DFT results

When cubic CuMn2S4 (Fd-3m, no. 227) (pressure: 1.5 GPa) is calculated with HSEsol, the theoretical electronic band gap is 0.00 eV. When spinel CdS4Sc2 is calculated with LDA, the average volume per atom is 21.2 A^3/atom. We ran r2SCAN+rVV10 on cubic Al (Fm-3m, no. 225) (remark: doubtful) and found that its average Fermi velocity is 15.29 10⁵ m/s. We ran HSEsol on orthorhombic RuSe2 (Pnnm, no. 58) (remark: doubtful: the step to a band edge, which was taken from another method's bands, may not hold here) and found that its theoretical electronic band gap is 1.31 eV. As measured, RuSe2 (Pa-3) has a band gap of 0.9 eV.